DFT results

Within TASK, ReIr4 (I4/m) is found to have an electronic density of states near the Fermi level (within about 0.4 eV) of 0.802 states/eV per atom.
Within HISS, NbPtCu$_{4}$ (#216) is found to have an electronic density of states near the Fermi level (within about 0.4 eV) of 0.339 states/eV per atom.